First-principles data

Cu3Ni2Pt(010) (space group Cm, No. 8), t_film = 3.9 Å by HSE06 (remark: doubtful) -> magnetic moment 0.4 μB per atom
SnFeLaN (space group P4/nmm, No. 129) by r²SCAN -> magnetic moment 0.6 μB per atom
Ni2HoGe2 (space group I4/mmm, No. 139) by PBEsol (remark: not the ground state) -> magnetic moment 0.7 μB per atom
NbNiO4 (space group I41md, No. 109) by HISS -> magnetic moment 0.2 μB per atom
Mn3Ge2 (space group R-3m, No. 166) by SCAN+rVV10 -> magnetic moment 1.6 μB per atom
Co8Si(110) (space group I4/mmm, No. 139), t_film = 10.4 Å by r²SCAN -> magnetic moment 1.6 μB per atom
Ga2MnMo3C2(11-20) (space group P3m1, No. 156), t_film = 4.5 Å by HSE06 -> magnetic moment 0.5 μB per atom
Ni2Co, thin film exposing the (001) face, ~10 Å thick, outermost Ni replaced by Pt by r²SCAN -> magnetic moment 1.1 μB per atom
AlCo2U2(100) (space group P4/mbm, No. 127), t_film = 3.5 Å by GAM (remark: doubtful) -> magnetic moment 0.9 μB per atom
USbS (space group P4/nmm, No. 129) by r²SCAN -> magnetic moment 0.9 μB per atom
UNi2As2 (space group P4/nmm), (100) surface, 4.1 Å film by PBEsol+SOC (remark: doubtful) -> magnetic moment 0.2 μB per atom
Pt2Ti, thin film exposing the (010) face, ~8 Å thick, outermost Pt replaced by Pd by r²SCAN -> magnetic moment 0.2 μB per atom
Fe2W3MnB4 (space group Amm2, No. 38) by r²SCAN -> magnetic moment 0.7 μB per atom
Ta3NbMn2Ru6 (space group I4mm) by AM05 -> magnetic moment 0.7 μB per atom
MnFe2Ni4Ga (space group Amm2) by r²SCAN -> magnetic moment 1.5 μB per atom
Al5Co6Ta (space group Cmmm, No. 65) by PBEsol -> magnetic moment 0.2 μB per atom
VZrSe4 (space group P21, No. 4) by OFR2 -> magnetic moment 0.2 μB per atom
Ni3Cu (space group C2/m) by HISS -> magnetic moment 0.7 μB per atom
CoCeSb2(101) (space group P4/nmm, No. 129), t_film = 11.8 Å by GAM (remark: doubtful) -> magnetic moment 0.3 μB per atom
NiMnP(001) (space group P4/nmm, No. 129), t_film = 11.6 Å by r2SCAN+rVV10 -> magnetic moment 1.3 μB per atom
IrMn3(111) (space group Pm-3m, No. 221), t_film = 8.2 Å by PBEsol (remark: doubtful: the cells may be in different spin or electronic states, so their differences needn't come from the stated change) -> magnetic moment 0.1 μB per atom
Co4Pd3 (space group Immm), (010) surface, 8.8 Å film by PBEsol -> magnetic moment 1.2 μB per atom
WV(100) (space group Cmmm, No. 65), t_film = 10.7 Å by PBEsol -> magnetic moment 0.3 μB per atom
Ga2CoIr(110) (space group P4/mmm, No. 123), t_film = 6.3 Å by LDA -> magnetic moment 0.1 μB per atom
CoSb2F12 (space group P-1, No. 2), 2D sheet, 1 ML by rVV10 -> magnetic moment 0.2 μB per atom
AlB2-type CrB2(10-11), t_film = 7.7 Å by PBEsol -> magnetic moment 0.1 μB per atom
NiFe5Hf6(001) (space group Immm, No. 71), t_film = 6.6 Å by r²SCAN (remark: doubtful) -> magnetic moment 0.5 μB per atom
CuAu2Ti(110) (space group P4/mmm, No. 123), t_film = 4.2 Å by PBEsol (remark: doubtful) -> magnetic moment 0.2 μB per atom
AuPt2Fe, thin film exposing the (11-20) face, thickness ≈ 8 Å by r²SCAN -> magnetic moment 1.0 μB per atom
Fe5Pt (space group R-3m), (11-20) surface, 7.7 Å film by r²SCAN (remark: not the ground state) -> magnetic moment 2.6 μB per atom
ZnIr3Fe2(110) (space group P4/mmm, No. 123), t_film = 7.6 Å by LDA -> magnetic moment 0.8 μB per atom
CoIr2Ru2 (space group R3m, No. 160) by PBEsol -> magnetic moment 0.3 μB per atom